Calculated properties

Within r²SCAN+SOC, CrTeBr (No. 156) is found to have a Cr orbital magnetic moment (spin quantization axis along c) of 0.017 Bohr magnetons, a Te orbital magnetic moment (spin quantization axis along c) of 0.025 Bohr magnetons, an orbital moment of Cr for a-axis magnetisation of 0.017 Bohr magnetons and an orbital moment of Te for a-axis magnetisation of 0.031 Bohr magnetons.

Within r²SCAN+SOC, MnRhPd2 (No. 123) is found to have a Mn orbital magnetic moment (spin quantization axis along c) of 0.019 Bohr magnetons, a Rh orbital magnetic moment (spin quantization axis along c) of 0.003 Bohr magnetons, an orbital moment of Mn for a-axis magnetisation of 0.016 Bohr magnetons and an orbital moment of Rh for a-axis magnetisation of 0.015 Bohr magnetons.

Within r²SCAN+SOC, MnZn2Al (No. 123) is found to have a Mn orbital magnetic moment (spin quantization axis along c) of 0.015 Bohr magnetons, an Al orbital magnetic moment (spin quantization axis along c) of -0.003 Bohr magnetons, an orbital moment of Mn for a-axis magnetisation of 0.015 Bohr magnetons and an orbital moment of Al for a-axis magnetisation of -0.001 Bohr magnetons.

Li2TiVO4 (P2/m) was studied in r²SCAN+SOC, where its m_orb(V) for M ∥ [4 0 −3] equals -0.025 Bohr magnetons and its orbital contribution to the V magnetic moment with spins oriented along [0.88 0 1] equals -0.023 Bohr magnetons.

Within r²SCAN+SOC, hauerite (manganese disulfide) (No. 205) is found to have a Mn orbital magnetic moment (spin quantization axis along c) of 0.006 Bohr magnetons and an orbital moment of Mn for a-axis magnetisation of 0.006 Bohr magnetons.

Within r²SCAN+SOC, CoPt2Zn (No. 139) is found to have a Pt orbital magnetic moment (spin quantization axis along c) of 0.031 Bohr magnetons, an orbital moment of Co for a-axis magnetisation of 0.072 Bohr magnetons and an orbital moment of Pt for a-axis magnetisation of 0.036 Bohr magnetons.

Within r²SCAN+SOC, RbTl2MnCl5 (No. 140) is found to have a Mn orbital magnetic moment (spin quantization axis along c) of 0.005 Bohr magnetons and an orbital moment of Mn for a-axis magnetisation of 0.006 Bohr magnetons.

Within r²SCAN+SOC, MnPt5Ag2 (No. 139) is found to have a Mn orbital magnetic moment (spin quantization axis along c) of 0.024 Bohr magnetons, an orbital moment of Mn for a-axis magnetisation of 0.027 Bohr magnetons and an orbital moment of Ag for a-axis magnetisation of -0.002 Bohr magnetons.

Within r²SCAN+SOC, Rh5Pd2Pt5 (No. 12) is found to have a μ_orb of Pd (spins ∥ b) of 0.018 Bohr magnetons and an orbital contribution to the Pd magnetic moment with spins oriented along [1 0 −0.05] of 0.024 Bohr magnetons.

Y2RhPt9 (No. 123) was studied in r²SCAN+SOC, where its Rh orbital magnetic moment (spin quantization axis along c) equals 0.029 Bohr magnetons and its orbital moment of Rh for a-axis magnetisation equals 0.105 Bohr magnetons.

Within r²SCAN+SOC, Y2FeNi9 (No. 65) is found to have an orbital moment of Y for a-axis magnetisation of -0.005 Bohr magnetons, an orbital moment of Fe for a-axis magnetisation of 0.051 Bohr magnetons, an Y orbital magnetic moment (spin quantization axis along c) of -0.006 Bohr magnetons and a Fe orbital magnetic moment (spin quantization axis along c) of 0.055 Bohr magnetons.

CrNi2Ru (No. 59) was studied in r²SCAN+SOC, where its orbital moment of Cr for a-axis magnetisation equals -0.008 Bohr magnetons, its orbital moment of Ru for a-axis magnetisation equals 0.052 Bohr magnetons, its μ_orb of Cr (spins ∥ b) equals 0.000 Bohr magnetons, its μ_orb of Ni (spins ∥ b) equals 0.011 Bohr magnetons and its μ_orb of Ru (spins ∥ b) equals 0.047 Bohr magnetons.

MnGa4Al (No. 140) was studied in r²SCAN+SOC, where its Mn orbital magnetic moment (spin quantization axis along c) equals 0.015 Bohr magnetons and its orbital moment of Mn for a-axis magnetisation equals 0.019 Bohr magnetons.

Ti2Cr3Mn (R-3m) was studied in r²SCAN+SOC, where its Mn orbital magnetic moment (spin quantization axis along c) equals -0.003 Bohr magnetons and its orbital moment of Mn for a-axis magnetisation equals 0.001 Bohr magnetons.

La2Mg2Co15 (No. 166) was studied in r²SCAN+SOC, where its La orbital magnetic moment (spin quantization axis along c) equals -0.022 Bohr magnetons and its orbital moment of La for a-axis magnetisation equals -0.024 Bohr magnetons.

Within r²SCAN+SOC, NiPt2 (No. 139) is found to have a Ni orbital magnetic moment (spin quantization axis along c) of 0.025 Bohr magnetons, a Pt orbital magnetic moment (spin quantization axis along c) of 0.081 Bohr magnetons, an orbital moment of Ni for a-axis magnetisation of 0.010 Bohr magnetons and an orbital moment of Pt for a-axis magnetisation of 0.091 Bohr magnetons.

Within r²SCAN+SOC, CsK2CoO2 (No. 139) is found to have a Co orbital magnetic moment (spin quantization axis along c) of 0.015 Bohr magnetons, an O orbital magnetic moment (spin quantization axis along c) of -0.001 Bohr magnetons and a m_orb(O) for M ∥ [110] of 0.002 Bohr magnetons.

Within r²SCAN+SOC, CrRh9Ir2 (No. 123) is found to have a Cr orbital magnetic moment (spin quantization axis along c) of 0.029 Bohr magnetons and an orbital moment of Cr for a-axis magnetisation of 0.025 Bohr magnetons.

Fe5Si (C2/m) was studied in r²SCAN+SOC, where its μ_orb of Si (spins ∥ b) equals -0.003 Bohr magnetons and its m_orb(Si) for M ∥ [2 0 −3] equals -0.002 Bohr magnetons.

Within r²SCAN+SOC, V2Fe2Au (P4/mbm) is found to have a Fe orbital magnetic moment (spin quantization axis along c) of 0.048 Bohr magnetons, an Au orbital magnetic moment (spin quantization axis along c) of 0.010 Bohr magnetons, an orbital moment of Fe for a-axis magnetisation of 0.047 Bohr magnetons and an orbital moment of Au for a-axis magnetisation of 0.004 Bohr magnetons.

MnPt5Ge (No. 123) was studied in r²SCAN+SOC, where its Mn orbital magnetic moment (spin quantization axis along c) equals 0.032 Bohr magnetons, its Ge orbital magnetic moment (spin quantization axis along c) equals -0.002 Bohr magnetons, its m_orb(Mn) for M ∥ [110] equals 0.031 Bohr magnetons and its m_orb(Ge) for M ∥ [110] equals 0.000 Bohr magnetons.

Within r²SCAN+SOC, strontium ferrate(IV) (No. 20) is found to have a μ_orb of Fe (spins ∥ b) of 0.011 Bohr magnetons and a Fe orbital magnetic moment (spin quantization axis along c) of 0.012 Bohr magnetons.

Within r²SCAN+SOC, TiMn (Pm-3m) is found to have a Mn orbital magnetic moment (spin quantization axis along c) of 0.010 Bohr magnetons and an orbital moment of Mn for a-axis magnetisation of 0.010 Bohr magnetons.

Within r²SCAN+SOC, CoRhZnSn (No. 216) is found to have a Rh orbital magnetic moment (spin quantization axis along c) of 0.000 Bohr magnetons and an orbital moment of Rh for a-axis magnetisation of 0.005 Bohr magnetons.

PdPt4Ag (No. 123) was studied in r²SCAN+SOC, where its Pd orbital magnetic moment (spin quantization axis along c) equals 0.007 Bohr magnetons.

AcSnRuO6 (No. 163) was studied in r²SCAN+SOC, where its orbital contribution to the Ru magnetic moment with spins oriented along [−0.15 0 1] equals -0.019 Bohr magnetons, its orbital contribution to the O magnetic moment with spins oriented along [−0.15 0 1] equals 0.004 Bohr magnetons, its orbital contribution to the Ru magnetic moment with spins oriented along [1 0 0.04] equals -0.016 Bohr magnetons and its orbital contribution to the O magnetic moment with spins oriented along [1 0 0.04] equals 0.003 Bohr magnetons.

AuCrS2 (R-3m) was studied in r²SCAN+SOC, where its Cr orbital magnetic moment (spin quantization axis along c) equals -0.002 Bohr magnetons.

VSb(PO4)2 (P21/m) was studied in r²SCAN+SOC, where its orbital contribution to the V magnetic moment with spins oriented along [1 0 0.36] equals -0.035 Bohr magnetons.

Fe3NiB2 (No. 42) was studied in r²SCAN+SOC, where its Ni orbital magnetic moment (spin quantization axis along c) equals 0.014 Bohr magnetons and its orbital moment of Ni for a-axis magnetisation equals 0.020 Bohr magnetons.

ScTaCoRu (P4mm) was studied in r²SCAN+SOC, where its Ta orbital magnetic moment (spin quantization axis along c) equals 0.009 Bohr magnetons, its orbital moment of Sc for a-axis magnetisation equals -0.010 Bohr magnetons and its orbital moment of Ta for a-axis magnetisation equals 0.023 Bohr magnetons.

iron germanide (No. 139) was studied in r²SCAN+SOC, where its Fe orbital magnetic moment (spin quantization axis along c) equals 0.049 Bohr magnetons and its orbital moment of Fe for a-axis magnetisation equals 0.060 Bohr magnetons.

Co3Ni2Ir4 (No. 12) was studied in r²SCAN+SOC, where its orbital contribution to the Ni magnetic moment with spins oriented along [0.14 0 1] equals 0.059 Bohr magnetons and its μ_orb of Ni (spins ∥ b) equals 0.038 Bohr magnetons.